Formula	Symmetry	Method	6s-projected local density of states at the Fermi level per eV per thallium atom	6p-projected local density of states at the Fermi level per eV per thallium atom	6d-projected local density of states at the Fermi level per eV per radium atom	2p-projected local density of states at the Fermi level per eV per oxygen atom
Tl2Ra3O6	I4/mmm, No. 139	r²SCAN	0.022	0.009	0.003	0.11